Compound, System, Functional, Remark, Adsorption energy before reaction (negative if bound) [eV], Reaction energy relative to the separated reactants [eV]
a-SiO₂ carrying 1.4 free OH nm⁻², "ligand transfer O* + POCl3 → O-POCl2* + Cl*, which hands Cl to a top Si atom (originally bonded to 4 O), A = 1.45 nm² per surface cell", HSE06-D3(BJ)//r²SCAN+rVV10, "not checked against measurements; one patch of a glass that a learned potential made; the site is in a strained three-membered ring; the surface is metastable, as it has a lower form", -0.97, -2.16